Computed values

MgScInSe3 (space group Cmcm) | r²SCAN+rVV10 | effective hole mass for density of states calculations: 2.0 mₑ | N_v at 300 K: 7.3e+19 cm⁻³ | E(VB) − E(VB−1): 0.21 eV